First-principles data

Ni3Pt in Pnma
functional: r²SCAN
N(E_F) with SOC: 0.78 per eV per atom
E_coh (SOC): 4.77 eV atom⁻¹

Hf6IrN4 in Cmcm
functional: r²SCAN
N(E_F) with SOC: 0.33 per eV per atom
E_coh (SOC): 7.21 eV atom⁻¹

Ca2Pt4SnGe3 in P-4m2
functional: r²SCAN
N(E_F) with SOC: 0.42 per eV per atom

VNi14Sb in P4/mmm
functional: r²SCAN
N(E_F) with SOC: 1.19 per eV per atom

Ti4Ru3Pt in Pmmm
functional: r²SCAN
N(E_F) with SOC: 0.81 per eV per atom
E_coh (SOC): 6.07 eV atom⁻¹

Ti3NiIr2Zn2Al in Amm2
functional: r²SCAN
N(E_F) with SOC: 0.64 per eV per atom
E_coh (SOC): 4.87 eV atom⁻¹

BaLaMg4Pt2 in Amm2
functional: r²SCAN
N(E_F) with SOC: 0.56 per eV per atom

Rh2Pt9Cu in P4/mmm
functional: r²SCAN
N(E_F) with SOC: 1.38 per eV per atom
E_coh (SOC): 5.12 eV atom⁻¹

Tb5Tl3 in I4/mcm
functional: r²SCAN
remark: 4f levels left out
N(E_F) with SOC: 0.53 per eV per atom

CoIr in R-3m
functional: r²SCAN
N(E_F) with SOC: 1.11 per eV per atom
E_coh (SOC): 5.47 eV atom⁻¹

LaCe3Th2P6 in C2/m
functional: r2SCAN+rVV10
N(E_F) with SOC: 0.54 per eV per atom

Ba2TbReO6 in Fm-3m
functional: r²SCAN
remark: 4f levels left out
N(E_F) with SOC: 0.29 per eV per atom